HSE06 run on O_i near the a-HfO2/a-In3GaZn2O8 interface, 4.3 Å from interface 2 inside amorphous In3GaZn2O8, coordinated by 1 In + 2 O in the +2 charge state and by 3 In + 1 Zn in the -2 state (remark: one site in one model; shallow levels aren't counted; includes a wider rearrangement of the stack; its depth differs with its charge) finished: stable charge state at the VBM of amorphous In3GaZn2O8 = 2 e, q at E_F = E_CBM of amorphous In3GaZn2O8 = -2 e